RPBE on r²SCAN geometries run on Ir on Ta's site in amorphous Ru37Ta37N26, mean over sites (remark: not checked against measurements; a learned potential made the glass; only 2 sites gave a value; sites were chosen for an easy hop of the host's atom) finished: energy barrier for hopping into an adjacent Ta vacancy = 0.67 eV
RPBE on r²SCAN geometries run on Al substituting for Ta in amorphous TaN, mean across local environments, one per site (remark: not checked against measurements; a learned potential made the glass; some hops don't start from their lowest state; some hops end in hardly any well; sites were chosen for an easy hop of the host's atom) finished: energy barrier for hopping into an adjacent Ta vacancy = 0.34 eV